DFT results

Task: estimate the PBE result for rhombohedral MgMn$_{3}$Na$_{2}$O$_{8}$ (R$\bar{3}$m).
Answer: net magnetic moment μ 0.64 μB/atom

Task: estimate the PBEsol result for rhombohedral Cd$_{2}$HgMg$_{2}$S$_{5}$ (R3m) (-2.25% uniaxial strain along [0001]).
Answer: V/N 23.8 Å3/atom